Simulation summary

Task: estimate the GFN1-xTB (tight binding) result for orthorhombic In4PAs2Sb (Amm2, No. 38) (remark: without LO-TO splitting).
Answer: highest Γ-point phonon frequency 327 1/cm